formula & case & theory & mean length of the stretching bonds [Å] \\
\hline
(101)-oriented alpha-cristobalite SiO₂ with 4.9 Q3 Si-OH surface sites per nm² & band of the O-H stretch of hydrogen-bonded OH bonded to Si (the higher in wavenumber of 2 such; one mode per cell) at the reacting site before the step Sn-O-H* + HfCl4 → Sn-O-HfCl3* + HCl (earlier: SnCl4 binds at O-H and loses Cl as HCl, then H2O replaces the grafted group's Cl with OH, releasing HCl (three times)), 1.6 nm² cell & rev-vdW-DF2 & 0.991 \\